Computed values

PET-OMat-S (machine-learned potential) predicts that monoclinic Co4Pt5Ni (space group P2/m, No. 10) has a volume of 13.4 Å^3/atom.
MACE-MPA-0+D3(BJ) (machine-learned potential) predicts that Sn3S2Se4 (space group P-3m1) (P-3m1 order with 17% unlike pairs) has a ΔE relative to the P-3m1 ordered structure (33% unlike pairs) of -5.677 meV/atom.
PET-OMAD-S (machine-learned potential) gives tetragonal PdCu8 (space group I4/mmm, No. 139) (under uniaxial strain of -1.2% in the [001] direction) an energy difference ΔE with respect to the unstrained lattice of 0.395 meV/atom and a uniaxial stress (tension positive) of -0.874 GPa.
HSE06 gives Mg3MoN4 (space group Pmn21) (-0.75% biaxial strain in the (010) plane) a computed E_g of 4.34 eV.